rhombohedral MnMgCs2F6 (R3m)
functional: r2SCAN+U
formation energy: -3.3 eV/atom

Ba2Sr2Bi2S (I4/mmm)
functional: r2SCAN+rVV10
formation energy: -1.5 eV/atom

cubic PdCo2Te4 (Fd-3m)
functional: r2SCAN meta-GGA
formation energy: -0.2 eV/atom

hexagonal Al3Pd2Sr (P6/mmm)
functional: r2SCAN meta-GGA
formation energy: -0.7 eV/atom

triclinic FeK2Br4 (P-1)
functional: r2SCAN+U+rVV10
formation energy: -1.5 eV/atom

orthorhombic Y6GeS4 (Cmcm)
functional: r2SCAN meta-GGA
formation energy: -1.9 eV/atom

tetragonal Al2ZnAg9 (P4/mmm)
functional: r2SCAN meta-GGA
formation energy: 0.0 eV/atom

orthorhombic Co2BaS3 (Cmcm)
functional: r2SCAN meta-GGA
formation energy: -1.1 eV/atom

triclinic VS2I2 (P-1)
functional: r2SCAN+rVV10
formation energy: -0.6 eV/atom

tetragonal Ga4Au3Ca2Sb (P-4m2)
functional: r2SCAN meta-GGA
formation energy: -0.5 eV/atom

monoclinic C6H6N4O3Pb (P2_1/c)
functional: r2SCAN+rVV10
formation energy: -0.3 eV/atom

cubic AgPdY2 (Fm-3m)
functional: r2SCAN meta-GGA
formation energy: -0.6 eV/atom

Y2MgAu4Si3 (P-4m2)
functional: r2SCAN meta-GGA
formation energy: -0.7 eV/atom

Dy3Ru4Al12 (P63/mmc)
functional: r2SCAN meta-GGA
formation energy: -0.7 eV/atom

monoclinic Au3Pd2Ti2 (C2/m)
functional: r2SCAN meta-GGA
formation energy: -0.5 eV/atom

Sc4Rh2PtAu (R-3m)
functional: r2SCAN meta-GGA
formation energy: -1.0 eV/atom

monoclinic C6H6Cl2N2OPd (P2_1/c)
functional: r2SCAN+rVV10
formation energy: -0.2 eV/atom

orthorhombic Ga7Mn5Zr (Imm2)
functional: r2SCAN meta-GGA
formation energy: -0.2 eV/atom

orthorhombic SnZr3S (Pnma)
functional: r2SCAN meta-GGA
formation energy: -1.1 eV/atom

triclinic C12H10N2O4S (P-1)
functional: r2SCAN+rVV10
formation energy: -0.1 eV/atom

CrTa2Se2S4 (R3m)
functional: r2SCAN+rVV10
formation energy: -1.0 eV/atom

orthorhombic IrCo5Nb2 (Amm2)
functional: r2SCAN meta-GGA
formation energy: -0.1 eV/atom

tetragonal ordered Cs0.5Rb0.5CuF4 (I-4)
functional: r2SCAN meta-GGA
formation energy: -2.1 eV/atom

TiCo2Pt (P4/mmm)
functional: r2SCAN meta-GGA
formation energy: -0.5 eV/atom

cubic MoF6 (Im-3m)
functional: r2SCAN+rVV10
formation energy: -2.7 eV/atom

monoclinic Cu2Cl3 (Cc)
functional: r2SCAN meta-GGA
formation energy: -0.7 eV/atom

Sr2CuAu6Al (C2/m)
functional: r2SCAN meta-GGA
formation energy: -0.5 eV/atom

orthorhombic IrTi4C2 (Cmcm)
functional: r2SCAN meta-GGA
formation energy: -0.9 eV/atom

orthorhombic Mg2O2F5 (Cmmm)
functional: r2SCAN meta-GGA
formation energy: -2.5 eV/atom

orthorhombic Al3Au4Zr2 (Cmce)
functional: r2SCAN meta-GGA
formation energy: -0.6 eV/atom

tetragonal NiMo2Ti2 (I4/mmm)
functional: r2SCAN meta-GGA
formation energy: -0.3 eV/atom

Mg3Au (P-3c1)
functional: r2SCAN meta-GGA
formation energy: -0.4 eV/atom